Simulation summary

- Ta2Os4ZnSn (P4/mmm), element: Sn: harmonic phonons in HSE06 (as a correction to r2SCAN's) HSE06 rms displacement of Sn along one axis at 0 K 0.0291 Å, HSE06 rms displacement of Sn along one axis at 298 K 0.052 Å